DFT results

crystal	space group	theory	remark	magnetic moment per atom [Bohr magnetons per atom]
U₂O₂Te	I4/mmm	r2SCAN	the magnetic order is undecided	1.20
CO2	Pa-3	rev-vdW-DF2	-	0.00
Zr₂B (zirconium boride)	R-3m	r²SCAN+rVV10	-	0.00
LaSc₃Te₆ (lanthanum scandium telluride)	P2₁/m	r2SCAN	-	0.00
Mg₂HfIn₃ intermetallic	P4/mmm	r2SCAN	-	0.00
SmTi₂Ir₂ intermetallic	I4/mmm	r2SCAN	4f moments left out	0.00
HoPtAs (holmium platinum arsenide)	P6₃/mmc	r2SCAN	4f moments left out	0.00
Sr₁₁GeV₂₄O₇₂	Pm	r2SCAN	-	0.00
MgNi₃Si₂ (magnesium nickel silicide)	C2/m	r2SCAN	-	0.00
In₂AsSe	P4/mmm	r2SCAN	-	0.00
TlCdHfF₇ (thallium cadmium hafnium fluoride)	Cmcm	r2SCAN	-	0.00
Sc2Pd3Ag3	P63/mmc	r2SCAN	-	0.00